monoclinic GeO₄Si (space group P2₁/c, No. 14), neutral vacant Si site (VSi), 36-atom cell; revTPSS (remark: doubtful: the moment doesn't fit the electron count, so bands are partly filled on this k-mesh); total spin magnetic moment of the cell: 3.789 μ_B; maximum local spin moment: 0.428 μ_B
monoclinic Al₄AsP₂Sb(010) surface (space group Cm, No. 8), 4.1 Å film; PBE+D4 (remark: doubtful: it includes the strain energy of another functional's geometry); specific surface energy: 0.77 J m⁻²
orthorhombic NbSi₄W (space group Cmmm, No. 65); GGA-PBEsol (remark: without LO-TO splitting); highest Γ-point phonon frequency: 400 cm⁻¹
NiPS3 (space group C2/m), neutral S-on-Ni antisite, 30-atom cell; vdW-DF; total spin magnetic moment of the cell: 2 μ_B; maximum local spin moment: 1.146 μ_B